CuMoO₄-III, Zn_Cu center, site fraction 1/4
functional: r²SCAN
remark: not the ground state
total spin magnetic moment of the cell: 3 μ_B
largest on-site spin moment: 0.690 μ_B

SiO₂ (P6₃22, No. 182), Na_Si center, site fraction 1/12
functional: SCAN+rVV10
total spin magnetic moment of the cell: 3 μ_B
largest on-site spin moment: 0.642 μ_B

wolframite-type NiMoO₄ (P2/c, No. 13), Ga_Ni center, site fraction 1/4
functional: r²SCAN+rVV10
remark: not the ground state
total spin magnetic moment of the cell: 5 μ_B
largest on-site spin moment: 1.591 μ_B

wurtzite-derived Zn₃MoN₄, S_N center (site 2 of 3), site fraction 1/16
functional: GGA-PBEsol
total spin magnetic moment of the cell: 1 μ_B
largest on-site spin moment: 0.359 μ_B

wurtzite ZnSe (P6₃mc, No. 186), Sn_Se center, site fraction 1/18
functional: r²SCAN
total spin magnetic moment of the cell: 2 μ_B
largest on-site spin moment: 0.361 μ_B

barium tungsten oxide (Ba₂WO₅) (Pnma, No. 62), Mg_W center, site fraction 1/4
functional: DFT-LDA
total spin magnetic moment of the cell: 3.999 μ_B
largest on-site spin moment: 0.762 μ_B

lanthanum zinc platinum oxide (La₂ZnPtO₆) (R-3, No. 148), neutral V_La center, supercell of 30 atoms
functional: r²SCAN+rVV10
total spin magnetic moment of the cell: 3 μ_B
largest on-site spin moment: 0.548 μ_B

strontium calcium ruthenium oxide (Sr₃CaRu₂O₉) (P2₁/c, No. 14), Ba_Sr center (site 3 of 3), site fraction 1/12
functional: r²SCAN+D3(BJ)
remark: not the ground state
total spin magnetic moment of the cell: 24 μ_B
largest on-site spin moment: 1.697 μ_B

francium scandium selenide (FrScSe₂) (P6₃/mmc, No. 194), Bi_Se center, site fraction 1/16
functional: B1WC
remark: doubtful
total spin magnetic moment of the cell: 0.000 μ_B
largest on-site spin moment: 0.000 μ_B

intermetallic MgMn₂Rh₃ (P4/mmm, No. 123), neutral Rh_Mn center, supercell of 24 atoms
functional: SOGGA
remark: doubtful
total spin magnetic moment of the cell: 28.16 μ_B

barium manganese oxide (BaMnO₃) (R3m, No. 160), S_O center (site 3 of 3), site fraction 1/18
functional: r²SCAN
total spin magnetic moment of the cell: 6 μ_B
largest on-site spin moment: 2.629 μ_B

CuSiO3 (Pmma), Al substituting for Si, 8.33% Al
functional: r²SCAN+rVV10
remark: not the ground state
total spin magnetic moment of the cell: 11 μ_B
largest on-site spin moment: 0.712 μ_B